Formula & Symmetry & Method & Remark & Lowest optical phonon frequency at Γ (imaginary shown as negative) [cm^-1] \\
\hline
C4Te6 & P21/c & rVV10 & - & 27.03 \\
trigonal Ac2SiBr2 & P-3m1 & SevenNet-0+D3(BJ) (machine-learned potential) & - & 51.34 \\
rhombohedral TlIn4I5 & R-3m & WC & - & 27.22 \\
tetragonal Pt2NbGe2 & I4/mmm & PET-OMat-S (machine-learned potential) & - & -45.23 \\
MoRu3Co2 & P-6m2 & MACE-MPA-0 (machine-learned potential) & - & 73.76 \\
rhombohedral HgZn4Se4Te & R3m & Stillinger-Weber (force field) & - & 32.24 \\
hexagonal FeMg6Ge2 & P-62m & r2SCAN & doubtful: the run may have ended in a false, metastable or unconverged electronic or spin state & -270.6 \\
cubic Cs3VTe4 & I-43m & PET-OMAD-S (machine-learned potential) & - & 31.49 \\